Simulation summary

an As dangling bond (backed by two Ga and one As) near the interface of Al2O3 on As-terminated GaAs(001), 1.6 Å into the GaAs from interface 2, the lower As-terminated (001) face of GaAs against Al2O3, total charge 0, reaction: As-H + H2O → As-OH + H2; DFT-r2SCAN (remark: one path at one site in one model; an end point may not be fully relaxed; not checked against measurements); energy of the reaction end point, taking the isolated charge-neutral passivated site plus H2O(g) as zero -0.15 eV
O₂Ge≡Ge• centre near the GeO2/Ge(001) interface, model 2, 1.1 Å into the amorphous GeO2 from interface 1, total charge 0, reaction: Ge-H + H2O → Ge-OH + H2; DFT-HSE06 (remark: one path at one site in one model; an end point may not be fully relaxed; the path dips below its end; not checked against measurements); energy of the reaction end point, taking the isolated charge-neutral passivated site plus H2O(g) as zero 0.49 eV